{"compound": "L10 NiFe", "space_group": "P4/mmm", "system": "Pt substituting for Ni, under +0.75% of biaxial strain in the (001) plane, 25% Pt", "method": "MS2", "density of states within about 0.4 eV of the Fermi level [states/eV per atom]": 0.593, "spin polarisation near the Fermi level [%]": -34.83, "net spin moment of the cell [μB]": 13.26, "largest spin moment on one atom [μB]": 2.755}
{"compound": "anatase IrO2", "system": "neutral H at an interstitial site, 30 atoms per supercell", "method": "r²SCAN", "density of states within about 0.4 eV of the Fermi level [states/eV per atom]": 0.468}
{"compound": "rhombohedral Al2Li3", "space_group": "R-3m, No. 166", "system": "Zn on the Al site, x_Zn = 7.14%", "method": "PBEsol", "density of states within about 0.4 eV of the Fermi level [states/eV per atom]": 0.205}
{"compound": "IrCo2NiSi4", "space_group": "Pm", "method": "r²SCAN", "density of states within about 0.4 eV of the Fermi level [states/eV per atom]": 0.336}
{"compound": "rhombohedral NiRu", "space_group": "R-3m, No. 166", "method": "LDA", "density of states within about 0.4 eV of the Fermi level [states/eV per atom]": 1.503}
{"compound": "tetragonal N3Ti2Zr", "space_group": "I4/mmm, No. 139", "system": "Nb on the Ti site, 1 of 10 replaced", "method": "PBE", "density of states within about 0.4 eV of the Fermi level [states/eV per atom]": 0.415}
{"compound": "orthorhombic N2TaW", "space_group": "Pmm2, No. 25", "system": "O on the N site (next to 4 Ta and 2 W), x_O = 12.5%", "method": "PBEsol", "density of states within about 0.4 eV of the Fermi level [states/eV per atom]": 0.396}
{"compound": "TaWMo2S8", "space_group": "P3m1", "system": "neutral Ta-on-Mo antisite (site 1 of 2), 36-atom cell", "method": "rev-vdW-DF2", "density of states within about 0.4 eV of the Fermi level [states/eV per atom]": 0.292}
{"compound": "monoclinic ordered TiTa0.5Nb0.5C2", "space_group": "P2/m, No. 10", "method": "AM05", "density of states within about 0.4 eV of the Fermi level [states/eV per atom]": 0.320}
{"compound": "rock-salt HfN", "system": "S on the N site, x_S = 12.5%", "method": "WC", "density of states within about 0.4 eV of the Fermi level [states/eV per atom]": 0.277}
{"compound": "Ag2CuSn", "space_group": "Pmm2", "system": "Au substituting for Ag (site 1 of 3), 6.25% Au", "method": "PW91", "density of states within about 0.4 eV of the Fermi level [states/eV per atom]": 0.275}
{"compound": "tetragonal ordered Ta0.5Nb0.5C", "space_group": "P4/mmm, No. 123", "system": "Ti on the Ta site, x_Ti = 25%", "method": "SCAN", "density of states within about 0.4 eV of the Fermi level [states/eV per atom]": 0.329}
{"compound": "orthorhombic BaGe", "space_group": "Cmcm, No. 63", "method": "LDA", "density of states within about 0.4 eV of the Fermi level [states/eV per atom]": 0.433}
{"compound": "B19 PtTi", "method": "PBE", "density of states within about 0.4 eV of the Fermi level [states/eV per atom]": 1.037}
{"compound": "pyrite-type PdSe2", "system": "Te on the Se site, 1 of 16 replaced", "method": "PBE", "density of states within about 0.4 eV of the Fermi level [states/eV per atom]": 0.576}
{"compound": "Ga2CO", "space_group": "P3m1", "system": "N substituting for C, 1 in 9", "method": "PBE", "density of states within about 0.4 eV of the Fermi level [states/eV per atom]": 0.068}
{"compound": "tetragonal CTi", "space_group": "I4/mmm, No. 139", "method": "PBE", "density of states within about 0.4 eV of the Fermi level [states/eV per atom]": 0.158}
{"compound": "tetragonal CSi3", "space_group": "P-4m2, No. 115", "method": "PBE+D3(BJ)", "density of states within about 0.4 eV of the Fermi level [states/eV per atom]": 0.141}
{"compound": "trigonal AlAsGa3N3", "space_group": "P3m1, No. 156", "system": "neutral missing N atom (site 3 of 6), 48 atoms per supercell", "method": "r²SCAN+D4", "density of states within about 0.4 eV of the Fermi level [states/eV per atom]": 0.130}
{"compound": "hexagonal C3NNb4", "space_group": "P-6m2, No. 187", "system": "W on the Nb site (next to 6 C), x_W = 25%", "method": "rev-vdW-DF2", "density of states within about 0.4 eV of the Fermi level [states/eV per atom]": 0.529}
{"compound": "CHf2Sn MAX phase", "system": "Al on the Sn site, 1 of 8 replaced", "method": "r²SCAN", "density of states within about 0.4 eV of the Fermi level [states/eV per atom]": 0.328}
{"compound": "hexagonal HfMoN2", "space_group": "P-6m2, No. 187", "method": "PBEsol", "density of states within about 0.4 eV of the Fermi level [states/eV per atom]": 0.544}
{"compound": "PtSTe", "space_group": "P-3m1", "method": "r²SCAN+D3(BJ)", "density of states within about 0.4 eV of the Fermi level [states/eV per atom]": 0.387}
{"compound": "rock-salt NbC", "space_group": "Fm-3m", "method": "LAK", "density of states within about 0.4 eV of the Fermi level [states/eV per atom]": 0.367}
{"compound": "monoclinic Si4TiV", "space_group": "P21/m, No. 11", "system": "Zn on the Si site (site 3 of 4), x_Zn = 12.5%", "method": "PBEsol", "density of states within about 0.4 eV of the Fermi level [states/eV per atom]": 0.365}
{"compound": "Li3Ga2", "space_group": "R-3m", "system": "neutral Ga vacancy, 35-atom cell", "method": "PBEsol", "density of states within about 0.4 eV of the Fermi level [states/eV per atom]": 0.243}
{"compound": "trigonal Mo2W", "space_group": "P-3m1, No. 164", "method": "r²SCAN", "density of states within about 0.4 eV of the Fermi level [states/eV per atom]": 0.564}
{"compound": "tetragonal FeLiO2", "space_group": "I41/amd, No. 141", "measured": "ordered moment = 4.5 μB (tetragonal, for Fe, 77 K)", "method": "PBEsol", "density of states within about 0.4 eV of the Fermi level [states/eV per atom]": 0.645, "spin polarisation near the Fermi level [%]": -47.59, "largest spin moment on one atom [μB]": 2.688}
{"compound": "hexagonal Si3Y5", "space_group": "P63/mcm, No. 193", "system": "Ge on the Si site, 1 of 12 replaced", "method": "PBEsol", "density of states within about 0.4 eV of the Fermi level [states/eV per atom]": 0.674}
{"compound": "orthorhombic N4NbTi3", "space_group": "Cmmm, No. 65", "system": "C on the N site (next to 1 Nb and 5 Ti), x_C = 12.5%", "method": "r²SCAN", "density of states within about 0.4 eV of the Fermi level [states/eV per atom]": 0.386}
{"compound": "PdSi", "space_group": "P213", "method": "PW91", "remark": "doubtful: the average over energy may be far from the value at the Fermi level itself, and can even change the other way", "density of states within about 0.4 eV of the Fermi level [states/eV per atom]": 0.372}
{"compound": "orthorhombic ordered Ta0.25Nb0.75O2", "space_group": "Cmmm, No. 65", "method": "PBEsol", "density of states within about 0.4 eV of the Fermi level [states/eV per atom]": 0.474}